First-principles data

compound & space group & functional & width of hyperbolic range [eV] & mean interband ε2 from 800 to 2500 nm \\
\hline
Ni$_{8}$SiAs$_{2}$ & C2/m & r2SCAN meta-GGA & 0.00 & 42 \\
Y6Ir5Pd & Immm & r2SCAN meta-GGA & 0.00 & 45 \\
BaCu$_{2}$As$_{2}$ & I4/mmm & r2SCAN meta-GGA & 0.29 & 21 \\
CaIrZn$_{3}$ & Cmcm & r2SCAN meta-GGA & 0.00 & 42 \\
Mg2Ir2Ga & Immm & r2SCAN meta-GGA & 0.00 & 23 \\
LuSn$_{2}$ & Cmcm & r2SCAN meta-GGA & 0.00 & 41 \\
CaAg3Zn & I4mm & r2SCAN meta-GGA & 0.00 & 35 \\
MgRhAl$_{11}$ & C2/m & r2SCAN meta-GGA & 0.00 & 92 \\